MgPb2ZnSe4 (I-4); DFT-PBEsol; volume 30.5 Å³ per atom